First-principles data

Q: What does r²SCAN+rVV10 give for Mg2ZnS3 (space group Cc)?
A: The volume is 21 Å^3/atom.

Task: estimate the HSE06 result for Ca(N3)2 (space group Fddd).
Answer: calculated energy gap 4.8 eV

Task: estimate the r²SCAN result for the (110) tetragonal ScZrAu4 surface (space group P4/mmm).
Answer: work function 4.4 eV

Q: What does r²SCANh give for monoclinic Bi24InGa7O48 (space group Cm)?
A: The calculated SOC-corrected band gap is 3.05 eV and the density ρ is 8.52 g/cm³.

Q: What does r²SCANh give for tetragonal MgGa2SiAs4 (space group I-42m)?
A: The formation energy from the elements is -0.4 eV per atom.

Task: estimate the r²SCAN result for a (201)-oriented surface of naquite (iron monosilicide) (no spin).
Answer: E_surf 2.7 J m⁻²

Task: estimate the an optimally tuned hybrid (PBE-based, with a spin-orbit correction) result for monazite-type lanthanum vanadate.
Answer: min. direct gap minus Eg (optimally tuned hybrid DFT) 0.10 eV

Task: estimate the r²SCAN result for the (114) tetragonal Ni5GaAl2 surface (space group I4/mmm) (no spin).
Answer: E_surf 1.8 J m⁻²

Task: estimate the r²SCAN result for the (013) orthorhombic W3MnB4 surface (space group Pmm2).
Answer: E_surf 2.8 J m⁻²

Task: estimate the r²SCAN result for 6H-perovskite Ba3FeRu2O9.
Answer: volume 13 Å^3/atom

Q: What does G0W0@r²SCAN (with r²SCAN's spin-orbit coupling added) give for orthorhombic Sb2Se2S (space group Pnma)?
A: The calculated smallest direct gap from G0W0 with spin-orbit coupling is 1.66 eV and the calculated G₀W₀+SOC gap difference Eg(direct) − Eg(fundamental) is 0.09 eV.

Task: estimate the r²SCAN+rVV10 result for NiAs-type zirconium monotelluride (space group P63/mmc).
Answer: bulk modulus B0 103 GPa